Compound  Space group  System  Method  Remark  Formation energy [eV]
La3CuN3  P4/mmm  neutral La vacancy (6-fold site), 28-atom cell, from the pure elements  PET-OMat-S (machine-learned potential)  -  4.05
orthorhombic MgCuSb  Cmc2_1  neutral Mg-on-Cu antisite defect (Mg_Cu), pure-element reservoirs, 24-atom supercell  DFT-PBEsol  -  0.63
triclinic AlBAs2  P1  neutral Al-on-B antisite defect (Al_B) (site 1 of 3), pure-element reservoirs, 24-atom supercell  DFT-HSE06  doubtful: it includes the strain energy of another functional's geometry  -0.78
tetragonal Sr2Zn4GeSi3  P-4m2  neutral interstitial H atom (H_i), pure-element reservoirs, 30-atom supercell  BEEF-vdW  doubtful: it includes the strain energy of another functional's geometry  0.77
hexagonal CaPd2Ga3  P6/mmm  neutral vacant Pd site (Va_Pd), pure-element reservoirs, 36-atom supercell  DFT-r2SCAN  -  1.53
monoclinic Pb3Zn2S2Te3  Cm  neutral Pb-on-Te antisite defect (Pb_Te) (site 3 of 3), pure-element reservoirs, 30-atom supercell  DFT-r2SCAN  -  1.94
LaOAt  -  neutral vacant At site (Va_At) in a sheet, pure-element reservoirs, 24-atom supercell  DFT-r2SCAN  -  3.53
Zr2AgIn  I4/mmm  neutral In vacancy, 32-atom cell, from the pure elements  r2SCAN+SOC  -  2.88
orthorhombic SnBr2  Pnma  neutral Br self-interstitial (Br_i), in the tin-rich limit, using a cell of 24 atoms  r2SCAN+rVV10  -  2.73
orthorhombic Ga5NP2As2  Imm2  neutral vacant P site (Va_P), pure-element reservoirs, 30-atom supercell  r2SCAN+D3(BJ)-ATM+SOC  doubtful: it includes the strain energy of another functional's geometry  3.47
rhombohedral InAl4P4Sb  R3m  neutral vacant P site (Va_P) (site 4 of 4), pure-element reservoirs, 40-atom supercell  SevenNet-l3i5 (machine-learned potential)  -  3.10
tetragonal Sc2AsSe  P4/mmm  neutral Se-on-Sc antisite defect (Se_Sc) (next to 4 As and 2 Se), pure-element reservoirs, 32-atom supercell  WC  doubtful: it includes the strain energy of another functional's geometry  5.35
monoclinic Cd2SnSi2O8  C2/m  neutral Sn self-interstitial (Sn_i), pure-element reservoirs, 26-atom supercell  r2SCAN+rVV10  doubtful: it includes the strain energy of another functional's geometry  -0.03
Ti2WPd3Ge3  Amm2  neutral Pd vacancy (site 1 of 2), 36-atom cell, from the pure elements  DFT-r2SCAN  -  1.27
cubic Nb3Mo  Fm-3m  neutral vacant Nb site (Va_Nb) (next to 8 Nb), in the molybdenum-rich limit, using a cell of 32 atoms  optB86b-vdW  doubtful: it includes the strain energy of another functional's geometry  2.53
trigonal Ba3Se2Po  P-3m1  neutral interstitial H atom (H_i), pure-element reservoirs, 24-atom supercell  DFT-HSE06  doubtful: it includes the strain energy of another functional's geometry  1.84